Computed values

P-3m1 La2O3(0001) on P42/mnm MgSb2O6(001) was studied in r2SCAN+rVV10, where its work of separation equals 1.70 J/m2, its shortest distance across the interface equals 1.95 Å and its interfacial dipole energy equals -1.30 eV.

Within r2SCAN+rVV10, a Tb(0001)/cubic TaN(100) junction is found to have a work of separation of 2.93 J/m2, a shortest distance across the interface of 2.25 Å and a ΔΦ (Tb relative to TaN) of 0.278 eV.

Within r2SCAN+rVV10, a Sn(101)/RbLuO2(10-14) junction, fit 3 (remark: this method failed a lab check: work of separation) is found to have a work of separation of 0.617 J/m2.

a PbS(100)/AgSbF6(100) junction was studied in r2SCAN+rVV10, where its work of separation equals 0.700 J/m2, its shortest distance across the interface equals 2.36 Å and its interfacial dipole energy equals -0.997 eV.

a Mo(110)/SrNb2O6(010) junction was studied in r2SCAN+rVV10 (remark: this method failed a lab check: work of separation), where its work of separation equals 1.68 J/m2.

a ferroelectric orthorhombic HfO2(100)/Ta2O5(111) junction, fit 2 was studied in r2SCAN+rVV10, where its work of separation equals 1.97 J/m2, its shortest distance across the interface equals 2.04 Å and its interfacial dipole energy equals -0.704 eV.

the interface between Cu(001) and Ca-terminated CaTiO3(010) (orthorhombic perovskite structure) was studied in r2SCAN+rVV10 (remark: this method failed a lab check: a work of adhesion's change between two substrates), where its work of separation equals 1.01 J/m2, its W_ad (capped at 2γ_metal) equals 1.01 J/m2 and its equilibrium contact angle equals 120 °.

Within r2SCAN+rVV10, a Pt(110)/Hf2Te(001) junction is found to have a work of separation of 3.43 J/m2, a shortest distance across the interface of 2.56 Å and a ΔΦ (Pt relative to Hf2Te) of 2.05 eV.

a SiS2(010)/WSe2(0001) junction was studied in r2SCAN+rVV10, where its work of separation equals 0.207 J/m2, its shortest distance across the interface equals 3.67 Å and its interfacial dipole energy equals -0.0810 eV.

P4/nmm NaMgAs(001) on P-4m2 InGaSb2(100) [zincblende (110)], fit 2 was studied in r2SCAN+rVV10, where its work of separation equals 0.386 J/m2, its shortest distance across the interface equals 2.85 Å and its interfacial dipole energy equals -1.93 eV.

R-3c PrAlO3(11-20) on P3121 Te(10-10) was studied in r2SCAN+rVV10, where its work of separation equals 0.373 J/m2, its shortest distance across the interface equals 2.99 Å and its interfacial dipole energy equals 0.346 eV.

a hexagonal BN(0001)/CaUO4(01-12) junction was studied in r2SCAN+rVV10, where its work of separation equals 0.377 J/m2, its shortest distance across the interface equals 1.54 Å and its interfacial dipole energy equals 0.659 eV.